First-principles data

Mg3ZnSe4 in Cm by PBEsol -> one-third of the trace of the high-frequency dielectric tensor 5.331, static refractive index n(0) averaged over directions 2.309